DFT results

compound & space group & system & experiment & functional & remark & result \\
\hline
CsAuTe$_2$Se(110) slab & C2/c, monoclinic & slab thickness = 11.6 Å & - & EV93 & - & VBM depth below vacuum 3.56 eV \\
CaLa$_2$InO & P4/mmm, tetragonal & neutral O vacancy, supercell of 30 atoms & - & r²SCAN+D3(BJ) & - & electronic DOS in a window of about ±0.4 eV centered on the Fermi energy 0.575 states/eV per atom \\
PtPd12Sn3 & P4/mmm & - & - & DFT-r2SCAN & - & calculated energy separation between the highest filled and lowest empty states 0.000 eV \\
Hf$_2$Ti$_2$C$_3$N & R$\bar{3}$m, rhombohedral & neutral Ti vacancy, 32-atom supercell, elemental reference states & - & rev-vdW-DF2 & doubtful: it includes the strain energy of another functional's geometry & formation energy 7.05 eV \\
YRhPt$_2$ & P4/mmm, tetragonal & neutral native Y interstitial, 32-atom supercell, elemental reference states & - & r²SCAN+SOC & doubtful: it includes the strain energy of another functional's geometry & formation energy 1.93 eV \\
RbMnI$_3$ & P6$_3$/mmc, hexagonal & Cu-on-Mn substitution, on 1 of 6 sublattice sites & - & DFT-PBEsol & - & ΔE$_{sub}$ 1.07 eV \\
Co$_2$N (dicobalt nitride) & Pnnm, orthorhombic & (100) surface plane, slab thickness = 4.2 Å & - & DFT-PBEsol & - & spin polarization ratio near the Fermi energy -61.92 %; largest atomic spin magnetic moment 0.565 μ_B \\
Rh$_2$ZnGe & P4/mmm, tetragonal & - & - & DFT-r2SCAN & - & ΔE$_f$ -0.49 eV/atom \\
Pt$_2$CuAl & P4/mmm, tetragonal & Ca-on-Pt substitution, on 1 of 16 sublattice sites & - & DFT-r2SCAN & - & ΔE$_{sub}$ 1.94 eV \\
BaZn2Bi2 & P-3m1 & (10-11) surface, 10.8 Å film & - & DFT-PBEsol & - & surface energy σ 0.27 J/m^2 \\
chalcopyrite copper gallium diselenide & I$\bar{4}$2d, tetragonal & - & band gap 1.68 eV (chalcopyrite, 300 K) & HSEsol & - & calculated largest energy gap near the Fermi level 1.397 eV; calculated energy separation between the highest filled and lowest empty states 1.397 eV \\
CaCu6Al6 & C2/m & neutral Al vacancy (site 3 of 3), 26-atom cell, from the pure elements & - & r²SCAN+D3(BJ)-ATM & - & formation energy 2.05 eV \\
ordered W$_{0.25}$Mo$_{0.75}$S$_{0.5}$Se$_{1.5}$ & Pmm2, orthorhombic & Fe-on-Mo substitution (site 2 of 3), on 1 of 6 sublattice sites & - & HISS & doubtful: the k-points may have missed a band edge, or a crossing of bands & calculated energy separation between the highest filled and lowest empty states 0.105 eV \\
SnPt11Al4 & Pm & close pair & - & DFT (LDA) & - & electronic DOS in a window of about ±0.4 eV centered on the Fermi energy 0.256 states/eV per atom \\
RuIr & I4$_1$/amd, tetragonal & Ni-on-Ir substitution, on 1 of 16 sublattice sites & - & DFT-r2SCAN & doubtful & ΔE$_{sub}$ 0.50 eV \\
TiZn & P4/mmm & (101) surface, 13.5 Å film & - & r²SCAN+rVV10 & - & electronic DOS in a window of about ±0.2 eV centered on the Fermi energy 1.118 states/eV per atom \\
Co$_6$NiSi$_7$ & C2/m, monoclinic & neutral Co vacancy (site 1 of 3), 28-atom supercell, elemental reference states & - & DFT-HSE06 & doubtful: it includes the strain energy of another functional's geometry & formation energy 0.69 eV \\
ordered TaMo$_{0.25}$W$_{0.75}$N & I4mm, tetragonal & - & - & DFT-r2SCAN & - & volume per atom 12.5 Å3/atom \\
ZnRhF$_6$ & R$\bar{3}$, rhombohedral & Mo-on-Rh substitution, on 1 of 4 sublattice sites & - & r²SCAN+rVV10 & - & total spin moment m$_s$ of the cell 2.969 μ_B; largest atomic spin magnetic moment 0.641 μ_B \\
In3N2P & P1 & Ge substituting for N (site 3 of 4), 1 in 8 & - & DFT-r2SCAN & doubtful & total spin moment m$_s$ of the cell 0.216 μ_B; largest atomic spin magnetic moment 0.092 μ_B \\
Nb$_4$ZnSi(101) slab & P4/mcc, tetragonal & slab thickness = 5.9 Å & - & HSE12 & doubtful: it includes the strain energy of another functional's geometry & surface energy σ 2.52 J/m^2 \\
MgHfBi(100) slab & P4/nmm, tetragonal & slab thickness = 6.5 Å & - & DFT-PBEsol & - & electron work function 3.94 eV \\
WRhPt(100) slab & Imm2, orthorhombic & slab thickness = 6.8 Å & - & vdW-DF3-opt1 & doubtful: it includes the strain energy of another functional's geometry & surface energy σ 3.05 J/m^2 \\
MnIr$_3$ & I4/mmm, tetragonal & Mg-on-Mn substitution, on 1 of 8 sublattice sites & - & PET-OMat-S (machine-learned potential) & - & ΔE$_{sub}$ 0.10 eV \\